Simulation summary

| crystal | space group | case | functional | remark | overall ΔE per removed atom [eV] |
|---|---|---|---|---|---|
| amorphous GaF3 | - | reaction Ga* + 3 F* + Sn(acac)2(g) → Ga vacancy + GaF2(acac)(g) + SnF(acac)(g) at a top Ga atom (originally bonded to 5 F), 1.39 nm² cell | rev-vdW-DF2//r²SCAN+rVV10 | r2SCAN+rVV10 missed its lab check on which materials etch; one site of one small amorphous model | 1.28 |
| MgCl2 (10-14) | - | reaction Mg* + 2 Cl* + pyridine(g) → Mg vacancy + MgCl2(py)(g) (py = pyridine) at a top Mg atom (originally bonded to 5 Cl), surface unit cell of 1.56 nm² | RPBE//r²SCAN+rVV10 | not checked against measurements | 0.82 |
| bulk solid phase of ZnCl2 | Pna21 | etch reaction ZnCl2(s) + NMe3(g) → ZnCl2(NMe3)(g) | rev-vdW-DF2//r²SCAN+rVV10 | only r2SCAN+rVV10 has a lab check's verdict | 0.33 |
| β-ZrF4 (100) surface | - | reaction Zr* + 4 F* + 3 Sn(acac)2(g) → Zr vacancy + ZrF(acac)3(g) + 3 SnF(acac)(g) at a top Zr atom (originally bonded to 6 F), surface unit cell of 1.54 nm² | r²SCAN+rVV10 | this method missed its lab check on which materials etch | 2.56 |
| clean (010)-oriented β-Ga2O3 slab | - | reaction Ga* + 3 HCl(g) + CO(g) → Ga vacancy holding 3 H + GaCl3(CO)(g) at a top Ga atom (originally bonded to 3 O), surface unit cell of 1.37 nm² | ωB97M-V//r²SCAN+rVV10 | not checked against measurements; the surface is metastable, as it has a lower form | -4.19 |
| amorphous AlOF | - | reaction Al* + 3 F* + 3 CH3OH(g) → Al vacancy + Al(OCH3)3(g) + 3 HF(g) at a top Al atom (originally bonded to 4 F and 2 O), in a rebuilt form of the surface, 1.39 nm² cell | RPBE//r²SCAN+rVV10 | r2SCAN+rVV10 missed its lab check on which materials etch; one site of one small amorphous model | 4.71 |
| bulk solid phase of NiCl2 | R-3m | etch reaction NiCl2(s) + 2 Htfac(g) → Ni(tfac)2(g) + 2 HCl(g) (tfac = trifluoroacetylacetonate) | r²SCAN+rVV10 | another spin state is close in energy | 1.84 |
| F-covered amorphous HfO2 (6.7 F atoms/nm²) | - | reaction Hf* + 4 F* + 2 Hhfac(g) → Hf vacancy + HfF2(hfac)2(g) + 2 HF(g) at a top Hf atom (originally bonded to 5 F and 1 O), surface unit cell of 1.19 nm² | rev-vdW-DF2//r²SCAN+rVV10 | r2SCAN+rVV10 missed its lab check on which materials etch; one patch of a glass that a learned potential made; the surface is metastable, as it has a lower form | 3.11 |
| bulk solid phase of InF3 | R-3c | etch reaction InF3(s) + 3 C2H6(g) → In(C2H5)3(g) + 3 HF(g) | HSE06-D3(BJ)//r²SCAN+rVV10 | only r2SCAN+rVV10 has a lab check's verdict | 5.86 |
| fluorinated α-Al2O3(0001), with 10.2 F per nm² | - | reaction Al* + 3 F* + 2 CO(g) → Al vacancy + AlF3(CO)2(g) at a top Al atom (originally bonded to 3 F and 3 O), in a rebuilt form of the surface, 1.37 nm² cell | HSE06-D3(BJ)//r²SCAN+rVV10 | not checked against measurements; the starting site has a lower form; the surface has many rebuilt forms, and lower ones may exist | 3.47 |
| MgF2(110) | - | reaction Mg* + 2 F* + Sn(acac)2(g) → Mg vacancy + MgF(acac)(g) + SnF(acac)(g) at a top Mg atom (originally bonded to 5 F), 1.58 nm² cell | ωB97M-V//r²SCAN+rVV10 | r2SCAN+rVV10 missed its lab check on which materials etch | 4.90 |
| fluorinated (-111) surface of monoclinic HfO2 with 18.3 F atoms per nm² | - | reaction Hf* + 4 F* + 2 SiBr4(g) → Hf vacancy + HfF2Br2(g) + 2 SiFBr3(g) at a top Hf atom (originally bonded to already come out onto the surface, 6.3 Å from its site, and has 6 F), on a reconstructed surface, cell area 1.31 nm² | ωB97M-V//r²SCAN+rVV10 | r2SCAN+rVV10 missed its lab check on which materials etch; the surface has many rebuilt forms, and lower ones may exist; the surface is metastable, as it has a lower form | 2.24 |
| amorphous form of AlF3 | - | reaction Al* + 3 F* + C2H6(g) → Al vacancy + AlF2(C2H5)(g) + HF(g) at a top Al atom (originally bonded to 5 F), surface unit cell of 1.39 nm² | ωB97M-V//r²SCAN+rVV10 | r2SCAN+rVV10 missed its lab check on which materials etch; one site of one small amorphous model | 5.99 |
| adsorbate-free rutile-type SnO2(110) | - | reaction Sn* + 4 CH3OH(g) → Sn vacancy holding 4 H + Sn(OCH3)4(g) at a top Sn atom (originally bonded to 5 O), surface unit cell of 1.29 nm² | HSE06-D3(BJ)//r²SCAN+rVV10 | r2SCAN+rVV10 missed its lab check on which materials etch; sensitive to the slab's thickness | -0.11 |
| BaF2 (111) | - | reaction Ba* + 2 F* + HI(g) → Ba vacancy + BaFI(g) + HF(g) at a top Ba atom (originally bonded to 7 F), surface unit cell of 1.48 nm² | RPBE//r²SCAN+rVV10 | r2SCAN+rVV10 missed its lab check on which materials etch | 3.95 |
| bulk In2O3 | Ia-3 | etch reaction 1/2 In2O3(s) + 3 Hdmae(g) → In(dmae)3(g) + 1.5 H2O(g) (dmae = 2-dimethylaminoethoxide) | ωB97M-V//r²SCAN+rVV10 | only r2SCAN+rVV10 has a lab check's verdict | 0.85 |
| crystalline Ru | P63/mmc | etch reaction Ru(s) + 4 CO(g) → Ru(CO)4(g) | RPBE//r²SCAN+rVV10 | only r2SCAN+rVV10 has a lab check's verdict | -2.03 |
| HfF4(100) | - | reaction Hf* + 4 F* + 3 CH3COOH(g) → Hf vacancy + HfF(CH3COO)3(g) + 3 HF(g) at a top Hf atom (originally bonded to 6 F), 1.52 nm² cell | r²SCAN+rVV10 | this method missed its lab check on which materials etch | 3.74 |
| bare wurtzite ZnO(10-10) | - | reaction Zn* + 2 HCl(g) + 2 CH3CN(g) → Zn vacancy holding 2 H + ZnCl2(CH3CN)2(g) at a top Zn atom (originally bonded to 3 O), 1.34 nm² cell | HSE06-D3(BJ)//r²SCAN+rVV10 | not checked against measurements | -2.30 |
| β-ZrF4 (-111) surface | - | reaction Zr* + 4 F* + 3 HCl(g) → Zr vacancy + ZrFCl3(g) + 3 HF(g) at a top Zr atom (originally bonded to 6 F), surface unit cell of 1.80 nm² | r²SCAN+rVV10 | this method missed its lab check on which materials etch | 3.34 |
| LaCl3 (10-10) | - | reaction La* + 3 Cl* + 3 CH4(g) → La vacancy + La(CH3)3(g) + 3 HCl(g) at a top La atom (originally bonded to 8 Cl), surface unit cell of 1.96 nm² | rev-vdW-DF2//r²SCAN+rVV10 | r2SCAN+rVV10 missed its lab check on which materials etch | 12.61 |
| bulk solid phase of SnF4 | I4/mmm | etch reaction SnF4(s) + 2 HNMe2(g) → SnF2(NMe2)2(g) + 2 HF(g) | r²SCAN+rVV10 | - | 2.98 |
| ZnF2 (110) | - | reaction Zn* + 2 F* + C2H6(g) → Zn vacancy + ZnF(C2H5)(g) + HF(g) at a top Zn atom (originally bonded to 5 F), surface unit cell of 1.65 nm² | rev-vdW-DF2//r²SCAN+rVV10 | r2SCAN+rVV10 missed its lab check on which materials etch | 3.73 |
| LaF3 (0001) | - | reaction La* + 3 F* + 3 HCOOH(g) → La vacancy + La(HCOO)3(g) + 3 HF(g) at a top La atom (originally bonded to 9 F), surface unit cell of 1.33 nm² | ωB97M-V//r²SCAN+rVV10 | r2SCAN+rVV10 missed its lab check on which materials etch | 6.18 |
| SrF2(111) | - | reaction Sr* + 2 F* + 2 Sn(acac)2(g) → Sr vacancy + Sr(acac)2(g) + 2 SnF(acac)(g) at a top Sr atom (originally bonded to 7 F), 1.29 nm² cell | rev-vdW-DF2//r²SCAN+rVV10 | r2SCAN+rVV10 missed its lab check on which materials etch | 4.87 |
| YF3 (010) | - | reaction Y* + 3 F* + TMEDA(g) → Y vacancy + YF3(TMEDA)(g) (TMEDA = tetramethylethylenediamine) at a top Y atom (originally bonded to 8 F), surface unit cell of 1.66 nm² | RPBE//r²SCAN+rVV10 | not checked against measurements | 2.01 |
| bulk solid phase of LiF | Fm-3m | etch reaction LiF(s) + 2 CO(g) → LiF(CO)2(g) | ωB97M-V//r²SCAN+rVV10 | only r2SCAN+rVV10 has a lab check's verdict | 2.39 |
| Cu(111) with an adatom | - | reaction Cu* + 2 H(Me2amd)(g) → Cu(Me2amd)2(g) + H2(g) (Me2amd = N,N'-dimethylacetamidinate) at the added Cu atom (originally bonded to 3 Cu), 1.37 nm² cell | r²SCAN+rVV10 | not checked against measurements | 1.13 |
| bulk solid phase of CoCl2 | R-3m | etch reaction CoCl2(s) + 2 NMe3(g) → CoCl2(NMe3)2(g) | rev-vdW-DF2//r²SCAN+rVV10 | only r2SCAN+rVV10 has a lab check's verdict | -0.51 |
| bulk CuI | F-43m | etch reaction CuI(s) + HNMe2(g) → Cu(NMe2)(g) + HI(g) | r²SCAN+rVV10 | - | 4.56 |
| ScF3(100), fivefold site | - | reaction Sc* + 3 F* + CH4(g) → Sc vacancy + ScF2(CH3)(g) + HF(g) at a top Sc atom (originally bonded to 5 F), surface unit cell of 1.62 nm² | ωB97M-V//r²SCAN+rVV10 | r2SCAN+rVV10 missed its lab check on which materials etch; the vacancy's form may be peculiar to r2SCAN+rVV10 | 8.02 |
| fluorinated anatase TiO2(101), with 10.3 F per nm² | - | reaction Ti* + 4 F* + 2 HCl(g) → Ti vacancy + TiF2Cl2(g) + 2 HF(g) at a top Ti atom (originally bonded to 4 O and 2 F), surface unit cell of 1.16 nm² | ωB97M-V//r²SCAN+rVV10 | r2SCAN+rVV10 missed its lab check on which materials etch | 4.08 |